Within MACE-MPA-0+D3(BJ) (machine-learned potential), Ga_Hg in Cd5HgSeTe5 (P3m1) (1-in-4 replacement) is found to have a substitution energy of 0.01 eV.